DFT results

## tetragonal CdPt5As (space group P4/mmm, No. 123)
HSE results
E_form: -0.41 eV per atom

## cubic Ba3MgO (space group Pm-3m, No. 221)
r²SCAN results
V/N: 35.0 Å³ per atom